lanthanum disulfide (No. 12) | r2SCAN | average nearest-neighbor distance at the 7-coordinate La site: 2.965 Å
LaO₂ (No. 12) | r2SCAN | average nearest-neighbor distance at the 7-coordinate La site: 2.507 Å